First-principles data

crystal & symmetry & case & theory & remark & surface energy (at mid-range chemical potentials) [J/m2] \\
\hline
PdAl & P213 & (201) surface, outer planes as cut: Al/Al/Al/Pd at depths of 0.0/0.4/0.7/0.9 Å & optB88-vdW//rev-vdW-DF2 & not checked against measurements & 1.7 \\